wurtzite AlN (space group P63mc), Y on Al's site next to Zn on Al's site, charge 0, spin 1/2, about Cs symmetry, nucleus: N with 3 Al at 1.85 to 1.87 Å and 1 Zn at 1.97 Å, 3.08 Å from the atom with the most spin, mean of 2 alike | PBEsol on HSE06 geometries | ¹⁴N isotropic hyperfine coupling constant 2.61 MHz | dipolar hyperfine coupling T of ¹⁴N (A∥ = A_iso + 2T) 4.33 MHz | CQ(¹⁴N) 1.12 MHz | N↑ − N↓ in the atom's Voronoi cell 0.086 electrons
α-cristobalite SiO2(101) with a single-silanol density of 4.9 nm⁻², band of the Si-O stretch of OH bonded to Si (mixed with the motion of the slab's own bonds; the lower in wavenumber of 2 such; 2 modes per cell) at the reacting site after the step O-H* + SiMe3(NC4H8) → O-SiMe2(NC4H8)* + CH4, 1.6 nm² supercell | rev-vdW-DF2 (remark: the product may have lower forms) | mean bond distance of the stretching bonds 1.643 Å
HCOO* on CH2CHCHCH2-precovered Mo(110), 1.8 CH2CHCHCH2 nm⁻², 1.12 nm² surface supercell | r2SCAN+rVV10//rev-vdW-DF2 (remark: the same calculation in rev-vdW-DF2 missed its lab check on clean surfaces; the layer has a lower arrangement that the search missed) | ΔEf (vs. H2O(g), CH4(g), H2(g)) -0.25 eV | shift in adsorption energy vs. the clean surface (positive if weaker) -0.15 eV
OH⁻-mediated Si–O bond scission in the SiO2 model cluster Si(OSiH3)F2-OSiH3 in water, 6 additional explicit waters, etchant concentration 1 mol/L, associative mechanism, alternative to the lowest-energy path located | LC-ωPBE-D3(BJ)/SMD//B3LYP-D4 (remark: this method missed its lab check) | maximum Gibbs energy rise from the reactants or any minimum to a later transition state at 25 °C 74.3 kJ/mol
dissociation of adsorbed SiCl2 into adsorbed SiCl and Cl on the C-covered, Si-terminated Mo3Si(110) surface (8.9 C nm⁻²), 1.35 nm² surface supercell | rev-vdW-DF2 (remark: this method missed its lab check on clean surfaces' barriers; the surface itself rearranges; an adsorbed state may be short-lived; the saddle has no imaginary mode on a rigid slab; may include a further rebuilding of the surface) | activation barrier relative to the adsorbed reactant 0.52 eV
ZrB2 (space group P6/mmm), Si on B's site | PBEsol on r2SCAN geometries (remark: not checked against measurements; may not be converged with the cell's size) | dissolution energy of Si with elemental bulk Si and B as reference states 2.08 eV
gaseous MgMe, name: methylmagnesium | binary-encounter-Bethe (BEB) theory on G0W0 levels//ωB97X-D3(BJ) (remark: not checked against measurements) | incident electron energy at maximum ionization cross section 51 eV
oxygen vacancy in amorphous indium–magnesium oxide (In:Mg atomic ratio 5:1), site average | DD-PBE0 + transition-state theory with r2SCAN prefactors (remark: a learned potential made the glass; not checked against measurements) | log10(k/s⁻¹) for the lowest-barrier vacancy jump at 100 °C, q = +2 4.7 | log10(k/s⁻¹) for the lowest-barrier vacancy jump at 250 °C, q = +2 7.1 | log10(k/s⁻¹) for the lowest-barrier vacancy jump at 400 °C, q = +2 8.4